Computed values

[r2SCAN meta-GGA] Zr2CoNiBi2 (space group P-4m2) (remark: doubtful): energy of mixing from ZrNiBi and ZrCoBi in the F-43m structure = -0.633 meV/atom
[DFT (PBEsol)] TiPt7 (space group I4/mmm), (100) slab, d_slab = 7.8 Å: density of states within about 0.2 eV of the Fermi level = 0.973 states/eV per atom
[vdW-DF-cx] BaIrGa2 (space group P6_3/mmc), (10-10) slab, d_slab = 11.1 Å: density of states within about 0.2 eV of the Fermi level = 0.791 states/eV per atom
[optB86b-vdW] CdBr2 (space group R-3m), 2D sheet, 4L: electron affinity = 4.47 eV